Calculated properties

HSE06 run on 4H-silicon carbide, Fe interstitial, 4H polytype, charge +1, spin 3/2, about C3v symmetry, nucleus: C with 4 Si at 1.86 to 2.01 Å and 1 Fe at 2.09 Å, 2.09 Å from the atom with the most spin, mean of 3 alike finished: isotropic ¹³C hyperfine coupling constant = 4.67 MHz, b(¹³C) (where A∥ = a + 2b) = 1.40 MHz, net unpaired spin inside the atomic Voronoi polyhedron = 0.035 electrons, net s-electron spin within the atom's projector augmented-wave sphere = 0.002 electrons, l = 1 component of the spin population in the atom's PAW sphere = 0.014 electrons